First-principles data

[r2SCAN+U] K2Cu2IrO6 (R-3m): Cu 3d partial density of states at the Fermi level per eV per Cu atom = 0.25, Ir 5d partial density of states at the Fermi level per eV per Ir atom = 1.22, O 2p partial density of states at the Fermi level per eV per O atom = 0.34
[r2SCAN meta-GGA] triclinic Zr₂CoNi (P-1): Zr 4d partial density of states at the Fermi level per eV per Zr atom = 0.93, Co 3d partial density of states at the Fermi level per eV per Co atom = 0.56, Ni 3d partial density of states at the Fermi level per eV per Ni atom = 0.31
[r2SCAN meta-GGA] Tb3Ni6Al2 (Im-3m): Tb 5d partial density of states at the Fermi level per eV per Tb atom = 0.73, Ni 3d partial density of states at the Fermi level per eV per Ni atom = 0.36, Al 3p partial density of states at the Fermi level per eV per Al atom = 0.57
[r2SCAN meta-GGA] B2 ZrPt: Zr 4d partial density of states at the Fermi level per eV per Zr atom = 1.18, Pt 5d partial density of states at the Fermi level per eV per Pt atom = 0.39
[r2SCAN meta-GGA] tetragonal Ta₄VGe₃ (I4/mcm): Ta 5d partial density of states at the Fermi level per eV per Ta atom = 0.47, V 3d partial density of states at the Fermi level per eV per V atom = 0.46, Ge 4s partial density of states at the Fermi level per eV per Ge atom = 0.008, Ge 4p partial density of states at the Fermi level per eV per Ge atom = 0.084
[r2SCAN meta-GGA] orthorhombic WRh₃ (Pmmn): W 5d partial density of states at the Fermi level per eV per W atom = 0.33, Rh 4d partial density of states at the Fermi level per eV per Rh atom = 0.94
[r2SCAN+rVV10] PaHICl (R3m): Pa 6d partial density of states at the Fermi level per eV per Pa atom = 0.060, Pa 5f partial density of states at the Fermi level per eV per Pa atom = 0.15, H 1s partial density of states at the Fermi level per eV per H atom = 0.001, I 5p partial density of states at the Fermi level per eV per I atom = 0.003, Cl 3p partial density of states at the Fermi level per eV per Cl atom = 0.001
[r2SCAN meta-GGA] FeAl (P4/mmm): Fe 3d partial density of states at the Fermi level per eV per Fe atom = 0.71, Al 3p partial density of states at the Fermi level per eV per Al atom = 0.19